First-principles data

At the r2SCAN meta-GGA level, a free-standing (110) slab, 0.68 nm thick, of Ir (Fm-3m) (5 atomic planes, ordered array of 9.5 O adatoms per nm² on the upper surface) shows an adsorption height of O relative to the highest film atom of 1.38 Å and a shortest O–Ir adsorbate–substrate distance of 1.94 Å.
According to r2SCAN meta-GGA, a free-standing (111) slab, 1.07 nm thick, of AlNi (Pm-3m) (13 atomic planes, Al termination on each side, ordered O adsorption on the top surface at 7.1 atoms nm⁻²) has an adsorption height of O relative to the highest film atom of 0.32 Å, a shortest O–Ni adsorbate–substrate distance of 1.99 Å and a shortest O–Al adsorbate–substrate distance of 2.05 Å.
According to r2SCAN meta-GGA, a free-standing 0.72 nm thick (100) film of Cu (Fm-3m) (4 atomic layers, with 7.8 O atoms/nm² adsorbed in an ordered layer on the top face) has an adsorption height of O relative to the highest film atom of 0.69 Å and a shortest O–Cu adsorbate–substrate distance of 1.92 Å.
At the r2SCAN meta-GGA level, a free-standing 0.61 nm thick (111) film of CoSi2 (Fm-3m) (6 atomic layers, both faces Si-terminated and cut 0.77 Å above the next Co layer, with 8.2 O atoms/nm² adsorbed in an ordered layer on the top face) shows an adsorption height of O relative to the highest film atom of 0.99 Å and a shortest O–Si adsorbate–substrate distance of 1.60 Å.